{"formula": "amorphous phase of In-Ga-Zn-O with 1:1:2 cation stoichiometry", "case": "O atom (bonded to 1 Ga and 2 Zn at 1.80 to 1.93 Å), undefected host, quenched structure no. 7", "xc": "r²SCAN", "remark": "such values missed their lab check; a learned potential made the glass", "¹⁷O quadrupole coupling constant (C_Q) [MHz]": -4.45, "EFG asymmetry parameter η": 0.74}
{"formula": "cubic Y2O3", "sg": "Ia-3, #206", "case": "Ca_Y–H_i, q = -1, S = 1/2, 6-fold coordinated Y site with a mean O–Y distance of 2.28 Å, approximate C1 symmetry", "xc": "r2SCAN on HSE06 geometries", "remark": "this charge is never the stable one", "total calcium spin population [electrons]": 0.00, "total hydrogen spin population [electrons]": 0.55, "total oxygen spin population [electrons]": 0.44, "total yttrium spin population [electrons]": 0.00}
{"formula": "lone Os ad-atom on Au(111)", "xc": "r2SCAN+rVV10", "minimum adatom–Au distance at the TS of the lowest-barrier hop [angstrom]": 2.54, "height h at the TS of the most favorable hop, above the top atom of the clean surface [angstrom]": 1.74, "QTAIM (Bader) charge at the saddle point of the lowest-barrier hop [e]": 0.30, "absolute Hirshfeld spin moment of the adatom at the saddle point of the easiest hop [Bohr magnetons]": 3.00}
{"formula": "amorphous ternary oxide containing indium and zinc in a mole ratio of 1 to 1", "case": "Zn atom (bonded to 3 O; to 4 O without the defect; 1.80 Å from the defect) at an O vacancy (charge 0; the missing O was bonded to 1 In and 2 Zn; nearest metals In at 1.2 Å, Zn at 1.8 Å, Zn at 1.8 Å, In at 3.4 Å and Zn at 3.5 Å)", "xc": "HSE06 on r2SCAN geometries", "remark": "such values missed their lab check; a learned potential made the glass", "⁶⁷Zn NMR quadrupolar coupling parameter C_Q [MHz]": -15.8}
{"formula": "neutral aqueous hydrolysis of SiH(OH)2-H at the Si–H bond", "case": "model with 3 extra explicit waters, reacting associatively in pure water", "xc": "ωB97M-V/C-PCM//B3LYP-D4", "remark": "this method missed its lab check", "Gibbs energy of activation at 25 °C taken as the largest increase from the reactants or any preceding minimum [kJ mol⁻¹]": 106.4, "log10 of the reaction rate per bond in 1/s from the Eyring equation for pure water at 25 °C": -5.8}
{"formula": "reaction MoO2I2(g) + 2 N2H4(g) → Mo(s) + 2 H2(g) + I2(g) + 2 N2(g) + 2 H2O(g)", "xc": "CCSD(T) with measured sublimation enthalpies", "298 K reaction enthalpy [eV]": -2.29}
{"formula": "pristine Al(111)", "case": "ordered monolayer of the phosphonic acid C11H25O3P (R-PO(OH)2 → RPO3H* + ½ H2, R = undecyl), coverage 4.15 molecules nm⁻², 2 per surface cell", "xc": "r2SCAN+rVV10 on rev-vdW-DF2 geometries", "remark": "this kind of calculation missed its lab check; such changes were mostly too negative; a thicker slab binds a little more weakly", "coating-induced work function change [eV]": -1.86}
{"formula": "zinc-blende GaP", "case": "Ru_Ga, charge state +1", "xc": "r²SCAN", "Ru displacement from the ideal lattice site [angstrom]": 0.00}